Computed values

InGaZnO4 (IGZO) (No. 160), uniaxially strained by -3% along [0001] by LDA => strain energy 6.118 meV atom⁻¹, σ_uniaxial (tensile > 0) -5.655 GPa
WS2 (tungsten disulphide), freestanding sheet, uniaxial strain of +0.5% parallel to the shortest primitive vector by MACE-MPA-0 (machine-learned potential) => strain energy 0.321 meV atom⁻¹, in-plane uniaxial stress (+ tensile, − compressive) 0.697 N/m
TiZrHf2O8 (No. 111), uniaxially strained by -1% along [110] by PBEsol => strain energy 0.330 meV atom⁻¹, σ_uniaxial (tensile > 0) -0.845 GPa
SnBr2 (stannous bromide) (No. 62), -3.6% biaxial strain in (001), no Poisson relaxation by vdW-DF-C09 => strain energy 15.57 meV atom⁻¹, avg. in-plane stress (+ = tension) -2.718 GPa
TiVO4 (Cmmm), +1.5% uniaxial strain along [001] by PET-OMat-S (machine-learned potential) => strain energy 1.860 meV atom⁻¹, σ_uniaxial (tensile > 0) 3.744 GPa
rock-salt sodium fluoride (No. 225), uniaxially strained by +2% along [110] by LDA => strain energy 1.165 meV atom⁻¹, σ_uniaxial (tensile > 0) 1.635 GPa
calcite-type aluminum orthoborate, +3% biaxial strain in (0001), no Poisson relaxation by PET-OMat-S (machine-learned potential) => strain energy 27.43 meV atom⁻¹, avg. in-plane stress (+ = tension) 16.82 GPa
GeTiO4 (P312), -1% biaxial strain in the (0001) plane by rigid-ion Morse (force field) (remark: doubtful) => strain energy 2.346 meV atom⁻¹, avg. in-plane stress (+ = tension) -1.713 GPa
β-Sn3N4 (P63/m), +0.75% uniaxial strain along [0001] by SevenNet-l3i5+D3(BJ) (machine-learned potential) => strain energy 0.586 meV atom⁻¹, σ_uniaxial (tensile > 0) 1.439 GPa
MnP-type nickel monosilicide (No. 62), uniaxially strained by +2.4% along [001] by CHGNet 0.3.0 (machine-learned potential) (remark: doubtful: it relaxed to a cell whose proportions differ from the given one's by over 8%) => strain energy 1.291 meV atom⁻¹, σ_uniaxial (tensile > 0) 0.899 GPa
Ca4KAsO3 (No. 187), biaxial ε_∥ = -1%, (10-10) plane by MACE-MPA-0 (machine-learned potential) => strain energy 0.800 meV atom⁻¹, avg. in-plane stress (+ = tension) -0.544 GPa
rammelsbergite (nickel diarsenide) (No. 58), biaxial ε_∥ = -1.6%, (001) plane by PET-MAD-S 1.6 (machine-learned potential) => strain energy 5.632 meV atom⁻¹, avg. in-plane stress (+ = tension) -3.545 GPa
CoOsSb4 (No. 10), +2% biaxial strain in (001), no Poisson relaxation by SevenNet-l3i5 (machine-learned potential) => strain energy 11.26 meV atom⁻¹, avg. in-plane stress (+ = tension) 4.056 GPa
In3SbP2 (No. 119), -1.5% biaxial strain in (110), no Poisson relaxation by r²SCAN => strain energy 5.387 meV atom⁻¹, avg. in-plane stress (+ = tension) -2.072 GPa
InAl2GaO6 (No. 146), shear strain of +2.25% between the [1-100] and [0001] directions by PET-OMat-S (machine-learned potential) => strain energy 1.313 meV atom⁻¹, shearing stress 1.846 GPa
AlGaAsSb (No. 156), biaxial ε_∥ = -2%, (0001) plane by PBEsol => strain energy 9.684 meV atom⁻¹, avg. in-plane stress (+ = tension) -3.022 GPa